Calculated properties

Task: estimate the RPBE//r2SCAN+rVV10 result for the reaction HCOOH → CHO2* + H* (by C-H scission) on pristine Ru(0001) (1.01 nm² cell) (remark: not checked against measurements).
Answer: ΔE, separated reactants → adsorbed products, annealed surface -0.60 eV

Q: What does r2SCAN+rVV10//rev-vdW-DF2 give for the bond scission of adsorbed CH2CCH2 that gives CH2CCH* and H* on molybdenum (111) (remark: not checked against measurements)?
A: The ΔE_rxn (species adsorbed separately) is -0.90 eV.